We ran HSE on the point defect Ga_Si in alpha-quartz SiO2 (P3_221, trigonal) (charge +1, spin 1, about C1 symmetry, nucleus: O with 2 Si at 1.60 to 1.64 Å, 2.48 Å from the atom with the most spin) (remark: HSE06, which gave the structure, may spread the hole too far) and found that its principal component of A(¹⁷O) with the smallest absolute value is 1.08 MHz, its ¹⁷O principal hyperfine coupling constant (middle by magnitude) is 1.16 MHz, its ¹⁷O principal hyperfine coupling constant (largest in magnitude) is -28.7 MHz and its core-polarization contribution to the ¹⁷O isotropic hyperfine coupling constant is 8.18 MHz. We ran HSE on the point defect P_O in monoclinic HfO2 (P2_1/c, monoclinic) (charge +2, spin 1/2, on the O site with 3 Hf at a mean 2.08 Å, about C1 symmetry, nucleus: O with 4 Hf at 2.12 to 2.28 Å, 2.77 Å from the atom with the most spin) (remark: this charge is never the stable one) and found that its principal component of A(¹⁷O) with the smallest absolute value is -12.1 MHz, its ¹⁷O principal hyperfine coupling constant (middle by magnitude) is -12.2 MHz, its ¹⁷O principal hyperfine coupling constant (largest in magnitude) is -29.1 MHz and its core-polarization contribution to the ¹⁷O isotropic hyperfine coupling constant is 4.32 MHz. When the C_Al–H_i center in sapphire (Al2O3) (charge +1, spin 1/2, about C1 symmetry, nucleus: O with 1 C at 1.39 Å and 3 Al at 1.95 to 2.22 Å, 1.39 Å from the atom with the most spin) is calculated with HSE (remark: this charge is never the stable one), the principal component of A(¹⁷O) with the smallest absolute value is 0.83 MHz, the ¹⁷O principal hyperfine coupling constant (middle by magnitude) is -1.80 MHz, the ¹⁷O principal hyperfine coupling constant (largest in magnitude) is -43.0 MHz and the core-polarization contribution to the ¹⁷O isotropic hyperfine coupling constant is 8.75 MHz. We ran HSE on the Li_Zn–Si_Ga center in ZnGaInO4 (P2/m, monoclinic) (Ga and Zn ordered in rows, charge +1, spin 1/2, about C1 symmetry, nucleus: O with 2 Ga at 1.86 to 2.08 Å and 2 Zn at 2.04 to 2.05 Å, 2.68 Å from the atom with the most spin) and found that its principal component of A(¹⁷O) with the smallest absolute value is 4.39 MHz, its ¹⁷O principal hyperfine coupling constant (middle by magnitude) is 4.62 MHz, its ¹⁷O principal hyperfine coupling constant (largest in magnitude) is -18.3 MHz and its core-polarization contribution to the ¹⁷O isotropic hyperfine coupling constant is 6.16 MHz.